r2SCAN predicts that a (101) film of Fe2Co2Pd (about 11 Å thick (on the ordered crystal's own axes), with Mn for the outermost Co) has an E$_{vac}$ − E$_{F}$ of 3.90 eV.
r2SCAN predicts that a (11$\bar{2}$0)-oriented surface of GaZnMn$_{4}$C$_{2}$ (space group P$\bar{6}$m2) (t$_{film}$ = 4.3 Å) (remark: doubtful) has an E$_{vac}$ − E$_{F}$ of 4.10 eV.
PBEsol gives a (11$\bar{2}$0)-oriented surface of AuHf$_{4}$GeN$_{2}$ (space group P$\bar{6}$m2) (t$_{film}$ = 8.0 Å) an E$_{vac}$ − E$_{F}$ of 3.58 eV.
PBEsol predicts that manganese-site tungsten (W$_\text{Mn}$) in a sheet of Mn$_{2}$MgO$_{8}$ (site fraction 1/6) (remark: doubtful: the run may have ended in a false, metastable or unconverged electronic or spin state) has an E$_{vac}$ − E$_{F}$ of 8.49 eV.
r2SCAN gives a (001)-oriented surface of ZrCu$_{2}$Te$_{3}$ (space group C2/m) (t$_{film}$ = 21.4 Å) an E$_{vac}$ − E$_{F}$ of 4.26 eV.
r2SCAN gives a (010)-oriented surface of Zn$_{5}$Au (space group P2$_{1}$/m) (t$_{film}$ = 4.0 Å) (remark: doubtful) an E$_{vac}$ − E$_{F}$ of 3.91 eV.
HSE06 gives a (10$\bar{1}$0)-oriented surface of RuTi$_{5}$ (space group P6$_{3}$/mmc) (t$_{film}$ = 4.7 Å) an E$_{vac}$ − E$_{F}$ of 3.89 eV.
r2SCAN predicts that a (010)-oriented surface of GaIn$_{2}$Mg$_{3}$ (space group Cmmm) (t$_{film}$ = 6.8 Å) (remark: doubtful) has an E$_{vac}$ − E$_{F}$ of 3.92 eV.